Computed values

At the r²SCAN+rVV10 level, I₈Sn₃Sr (space group R3̄m, rhombohedral) shows a ⟨V_Bader⟩(Sr) of 20.1 Å³, a ⟨V_Bader⟩(Sn) of 25.3 Å³ and a ⟨V_Bader⟩(I) of 50.5 Å³.

At the r2SCAN meta-GGA level, AgS₃SnY (space group Pnma, orthorhombic) shows a per-atom electron population of the occupied S(3p) states of 4.7 and a centre of gravity of the occupied S 3p states with respect to the top of the valence band of -2.95 eV.

According to r2SCAN meta-GGA, Fe₄Hf₂ScSi₄ (space group C2/m, monoclinic) has a shortest Fe–Si bond length of 2.31 Å, a shortest Hf–Si bond length of 2.76 Å and a shortest Sc–Si bond length of 2.79 Å.

According to r2SCAN meta-GGA, Au₆CaPd (space group P4/mmm, tetragonal) has an imaginary part of the interband dielectric function at 3 eV of 8.0 and an imaginary part of the interband dielectric function at 5 eV of 5.4.

According to r²SCAN+U shifted to the HSE06 gap, CoCs₃F₅ (space group I4/mcm, tetragonal) has a long-wavelength limit of the optical refractive index n_∞ of 1.52, an optical dielectric constant of 2.32, a refractive index at a wavelength of 589 nm of 1.53, a long-wavelength birefringence of 0.002, a birefringence at 589 nm of 0.002 and a V_d of 71.

At the r2SCAN meta-GGA level, ScZnIn2 (space group Ama2) shows an average interband dielectric loss factor ε″ over the 800–2500 nm band of 47.

According to r²SCAN+rVV10 shifted to the HSE06 gap, C₃H₂O₄ (space group P4₁2₁2, tetragonal) has an ordinary refractive index at 589 nm of 1.63 and a n_c(589 nm) of 1.51.

According to r²SCAN+rVV10, KRaS₄V (space group P2₁/m, monoclinic) has an electron mass parallel to the b-axis of 1.2 m_0, an out-of-plane (⊥ ab) electron effective mass m* of 3.0 m_0 and an electron effective mass m_e* along the a direction of 4.5 m_0.

According to r²SCAN+rVV10, Cs₄GeSe₄ (space group P4₂/nmc, tetragonal) has a ⟨V_Bader⟩(Cs) of 41.3 Å³, a ⟨V_Bader⟩(Ge) of 14.6 Å³ and a ⟨V_Bader⟩(Se) of 44.2 Å³.

According to r2SCAN meta-GGA, IrO₆PdTe (space group P3̄1c, trigonal) has a fractional change in magnetic moment per fractional change in volume of 1.92 and a B of 122 GPa.

At the r²SCAN+SOC level, MnSi (space group P2₁/c, monoclinic) shows an anisotropy constant K of 0.47 MJ/m³, a magnetic anisotropy ΔE of 0.069 meV per magnetic atom, a μ₀H_a of 1.2 T, a hardness parameter κ of 0.80, a theoretical (BH)_max of 184 kJ/m³ and a spin magnetization μ₀M of 0.96 T. Experimentally, MnSi (B20, P213) has a saturation magnetisation of 0.205 T (bulk).

At the r2SCAN meta-GGA level, Ca₃Ga₃Ge₂Ni (space group P6̄2m, hexagonal) shows a L* of 81, a redness (a*) of -3, a b* coordinate in CIELAB colour space of 6 and a CIELAB chroma C* of 7.